Computed values

PBEsol predicts that the (100) surface of Pd2GeSi [Pmn21] (6.9 Å film) has a D(E) averaged from about 0.2 eV below to about 0.2 eV above EF of 0.374 states/eV per atom. GFN1-xTB (tight binding) gives a neutral vacancy on the W sublattice (site 1 of 4) in W4S5Se3 [P1] (24-atom simulation cell) a calculated E_LUMO − E_HOMO of 0.000 eV.